Calculated properties

Formula, Symmetry, Method, Result
HgMg2S4Zn, I-42m, r2SCAN shifted to the HSE06 gap, ordinary refractive index at 589 nm 2.38; refractive index at 589 nm for light polarized along c 2.32
K2O12PuW3, R-3m, r2SCAN shifted to the HSE06 gap, ordinary refractive index at 589 nm 2.15; refractive index at 589 nm for light polarized along c 2.31
AuGeTe3Y, P21/m, r2SCAN+rVV10 shifted to the HSE06 gap, refractive index at 589 nm in a direction 48° from the a axis 4.24; refractive index at 589 nm for light polarized along b 5.09; n(589 nm) at 32° from c 5.32
Tl4WF7, C2/m, r2SCAN+U shifted to the HSE06 gap, n(589 nm) at 5° from c 2.00; refractive index at 589 nm for light polarized along b 2.05; refractive index at 589 nm for light polarized almost perpendicular to the bc plane 2.13
C8H9NO6, Pc, r2SCAN+rVV10 shifted to the HSE06 gap, refractive index at 589 nm in a direction 34° from the a axis 1.49; refractive index at 589 nm for light polarized along b 1.75; n(589 nm) at 46° from c 1.86
Ac2Br2Pb, R-3m, r2SCAN shifted to the HSE06 gap with spin–orbit coupling, ordinary refractive index at 589 nm 2.23; refractive index at 589 nm for light polarized along c 3.26
B6Ba2CoO12, R-3, r2SCAN+U shifted to the HSE06 gap, ordinary refractive index at 589 nm 1.74; refractive index at 589 nm for light polarized along c 1.66
CoHg2KO4, I222, r2SCAN+U shifted to the HSE06 gap, real part of the refractive index for E ∥ a at 589 nm 2.60; refractive index at 589 nm for light polarized along b 2.26; refractive index at 589 nm for light polarized along c 2.15
O8Sb2ScTl, Cmmm, r2SCAN shifted to the HSE06 gap, real part of the refractive index for E ∥ a at 589 nm 2.09; refractive index at 589 nm for light polarized along b 2.02; refractive index at 589 nm for light polarized along c 2.15
CoGaNiO4, P4122, r2SCAN+U shifted to the HSE06 gap, ordinary refractive index at 589 nm 2.24; refractive index at 589 nm for light polarized along c 2.25
BiGeSbO6, P312, r2SCAN shifted to the HSE06 gap with spin–orbit coupling, ordinary refractive index at 589 nm 2.21; refractive index at 589 nm for light polarized along c 2.23
CuInZrS3, P21/m, r2SCAN shifted to the HSE06 gap, refractive index at 589 nm in a direction 28° from the a axis 3.20; refractive index at 589 nm for light polarized along b 3.41; n(589 nm) at 51° from c 3.60
BiGaS6Y2, P21/m, r2SCAN+rVV10 shifted to the HSE06 gap, "refractive index at 589 nm in a direction 9° from the a axis 2.63; n (λ = 589 nm, E nearly ⊥ ab) 2.68; refractive index at 589 nm for light polarized along b 2.78"
Mg2O6TeZn, R3, r2SCAN shifted to the HSE06 gap, ordinary refractive index at 589 nm 1.88; refractive index at 589 nm for light polarized along c 1.87
Cs4(HSeO4)(HSO4)3, P1, r2SCAN shifted to the HSE06 gap, "refractive index at 589 nm in a direction 55° from the a axis 1.54; n (λ = 589 nm, E nearly ⊥ ab) 1.56; refractive index at 589 nm in a direction 35° from the a axis 1.58"
arsenic dioxide, Pc, r2SCAN+rVV10 shifted to the HSE06 gap, n(589 nm) at 42° from c 1.89; refractive index at 589 nm for light polarized along b 1.92; refractive index at 589 nm in a direction 13° from the a axis 1.94